InCuAl₂O₅ (P3m1, #156), on the lattice of Sc2CuInO5 | rev-vdW-DF2 | reflectance at 589 nm: 11.37 % | refractive index at 589 nm: 1.871 | optical extinction coefficient at a wavelength of 589 nm: 0.450 | refractive index at 193 nm: 2.006 | optical extinction coefficient at a wavelength of 193 nm: 0.919
Nb₂VCr₂N₅ (P1, #1), P1 order | PBEsol (remark: doubtful) | enthalpy of formation: -0.9 eV atom⁻¹
KBaBi (F-43m) | PET-MAD-S 1.6+D3(BJ) (machine-learned potential) | atomic volume: 48 Å3/atom
Ga₃ZnMg₂Sr₂Si₄ (Cm, #8) | r2SCAN | bulk modulus B0: 54 GPa